First-principles data

Compound; Symmetry; Theory; Plasma frequency [eV]; Rms Fermi velocity [×10⁵ m/s]; Resistivity times mean free path [×10⁻¹⁶ Ω m²]; Lowest plasma frequency [eV]; Highest plasma frequency [eV]; Resistivity times mean free path along best axis [×10⁻¹⁶ Ω m²]
CrNi12Ge3; P4/mmm; r²SCAN; 1.88; 1.54; 24.6; 1.43; 2.07; 20.7